DFT results

aluminum vanadate (space group C2/m), for T = 300 K by DFT-r2SCAN -> lattice thermal conductivity along the a axis within a single 100 nm grain 7.8 W/(m·K), κL along b in a single 100 nm grain 12 W/(m·K), κL along c in a single 100 nm grain 5.8 W/(m·K)
zinc telluride (space group F4̄3m) by r2SCAN+rVV10 and r2SCAN -> maximum e33 over all directions 0.06 C/m², maximum longitudinal piezoelectric coefficient d33* 0.9 pC/N, maximum shear piezoelectric response d_shear 1.6 pC/N, abs(dh) 0.0 pC/N, max. longitudinal piezo voltage constant g 10.4 mV m/N, max. thickness-mode k² 0.0 %
Mn₂LaSiN (space group Cmcm) by DFT-r2SCAN -> volume per atom 16.0 Å3/atom
Na6WP4 (space group P63mc), holes by r2SCAN with spin–orbit coupling (remark: The undoped crystal's own electrons and holes change the coefficient by 10 μV/K or more up to 10¹⁸ per cm³ at 900 K, and the second set's often at heavier doping and lower temperature too. Those values hang on the gap, and on giving electrons and holes the same relaxation time. r2SCAN usually makes a gap too narrow. HSE06 gives these bands a gap of 1.80 eV) -> Seebeck coefficient S at T = 900 K and doping concentration 1e+18 cm⁻³ 769 μV K⁻¹, Seebeck coefficient S at T = 900 K and doping concentration 1e+19 cm⁻³ 613 μV K⁻¹, Seebeck coefficient S at T = 900 K and doping concentration 1e+20 cm⁻³ 415 μV K⁻¹, Seebeck coefficient S at T = 900 K and doping concentration 1e+21 cm⁻³ 219 μV K⁻¹